CrMn₂Si (space group Fm3̄m, #225) by r²SCAN → elastic stiffness constant C44 150.8 GPa, ν_VRH 0.289, polycrystalline longitudinal sound velocity 8.050 km s⁻¹, shear sound speed (polycrystalline) 4.385 km s⁻¹, θD^el 661.4 K